C2 Cr1 N3 Zr4 (I4/mmm), on the lattice of Zr4TiC2N3 | DFT (PBEsol) (remark: doubtful: two programs disagree under PBEsol) | net moment: 0.26 μB per atom
Au1 Cs1 Pt1 V2 (P2_1/c) | DFT (PBE) | net moment: 0.00 μB per atom
Ba3 Cr1 La1 O6 (R-3c) | PBE+U | net moment: 0.27 μB per atom
MnFe2Ni9 (Cmmm), -1.5% biaxial strain in the (100) plane | DFT (PBE) | net moment: 1.20 μB per atom
Mg1 Mn2 Se4 (Fd-3m), spins ferromagnetic | DFT (r2SCAN) | net moment: 1.14 μB per atom
Sr2RuTaO6 (P4/mmm) | DFT (PBEsol) | net moment: 0.10 μB per atom
S9 Se1 Sn4 V1 (P3m1) | PBE+D3(BJ) | net moment: 0.07 μB per atom
Mn2 Te3 (R-3c) | DFT (PBEsol) | net moment: 0.00 μB per atom
Fe (I4/mmm), +2.4% biaxial strain in the (001) plane, other dimensions held | DFT (r2SCAN) | net moment: 0.00 μB per atom [lab value: Fe (bct, I4/mmm): saturation moment per atom = 2.2 μB (40 K, 0.8 nm film on MgO(001), Au capped, polarised neutron reflection)]
Ni1 Pd1 (Pm-3m) | DFT (PBE) | net moment: 0.52 μB per atom
Cd1 Mn1 S1 Se1 (R3m) | HSEsol | net moment: 0.00 μB per atom
LiVO2 (I41/amd), -1.2% uniaxial strain along [110] | DFT (PBE) | net moment: 0.00 μB per atom